{"compound": "troilite FeS", "method": "r2SCAN shifted to the HSE06 gap", "theoretical onset above band gap [eV]": 0.02, "onset of direct absorption at 10 per μm [eV]": 2.37, "direct absorption at 589 nm [per μm]": 0.00, "efficiency of an ideal solar cell 0.5 μm thick by direct absorption [%]": 15.2}